Q: What does PBEsol+DMFT give for hexagonal LaPt2Ni3 (P6/mmm, #191)?
A: The largest lasting moment of a d shell in the paramagnet is 0.277 μB, the largest instantaneous moment of a d shell is 1.050 μB and the mass enhancement of the quasiparticles is 1.984.

Task: estimate the PBEsol result for triclinic FeSi4As4 (P1, #1).
Answer: volume 17.6 Å³ per atom

Q: What does LDA give for monoclinic TaMo3S4Se4 (Pm, #6) (remark: doubtful: it includes the strain energy of another functional's geometry)?
A: The formation energy is -0.93 eV per atom.

Q: What does r2SCAN+D3(BJ) give for an ultrathin sheet of monoclinic PbMn2Br6 (C2/m, #12) (N = 2 layers)?
A: The cleavage energy is 0.20 J/m².